Simulation summary

When Cu in the Σ = 5 (210) symmetric tilt boundary of fcc Ir, tilt axis [001] (solute coverage 1.21 atoms/nm²) is calculated with RPBE (remark: the same calculation in r2SCAN missed its lab check), the segregation energy from its most stable site in bulk Ir (negative if bound) (most stable site) is -0.18 eV.